According to r²SCAN, GaSbO4 (space group No. 109) has a volume per atom of 10.8 A^3/atom.
At the r²SCAN+rVV10 level, C5H8AgBrN2 (space group No. 12) shows a nearest-neighbour C–H distance of 1.08 Å, a nearest-neighbour C–N distance of 1.35 Å, a nearest-neighbour Ag–C distance of 2.07 Å and a nearest-neighbour Ag–Br distance of 2.48 Å.
According to r²SCAN+rVV10, K4Br2ClF (space group No. 74) has an effective electron mass in the b direction of 0.43 m0, an electron effective mass along the c axis of 0.46 m0 and an electron mass parallel to the a-axis of 0.47 m0.
According to r²SCAN, Co2FeSe4 (space group No. 8) has a mean atoms-in-molecules (AIM) basin volume for Co of 10.8 Å^3, a mean atoms-in-molecules (AIM) basin volume for Fe of 10.5 Å^3 and a mean atoms-in-molecules (AIM) basin volume for Se of 22.5 Å^3.